Ni2SbSn [P-6m2, No. 187] by DFT (LDA) -> near-Fermi-level density of states (DOS, window half-width ≈ 0.2 eV) 0.504 states/eV per atom, Fermi-surface average of vF 6.452 10⁵ m/s
Ag2CdS4Si [I-42m, No. 121], (100) slab, 8.3 Å thick by hybrid DFT (HSE06) -> ionization potential 6.38 eV
Li2CaHfF8 [I-4], Pb substituting for Li (site 2 of 2), 1 in 4 by hybrid DFT (HSE06) -> unit-cell edge length c 10.32 Å, average bond length at the dopant site (4 nearest neighbors) 2.482 Å, per-atom volume change ΔV/V0 13.98 %
Al2Ga3P5 [C2, No. 5] by HLE16 -> theoretical Eg 2.68 eV
CaCoGa6 [P4/mmm, No. 123], neutral Ga-site vacancy (9-fold site), cell size N_atoms = 32 by DFT (r2SCAN) -> near-Fermi-level density of states (DOS, window half-width ≈ 0.4 eV) 0.443 states/eV per atom
Ga2Al2P3Sb [Pm] by DFT (r2SCAN) -> a 5.625 Å, lattice parameter b 3.978 Å, unit-cell edge length c 7.967 Å
In2MnZr2S6 [C2/m], (010) surface, 16.3 Å film by DFT (r2SCAN) (remark: not the ground state) -> maximum local spin moment 4.416 μ_B
CaY2Se4 [P2/m], I substituting for Se (5-fold site), 1 in 16 by hybrid DFT (HSE06) (remark: doubtful: it includes the strain energy of another functional's geometry) -> substitution energy 1.71 eV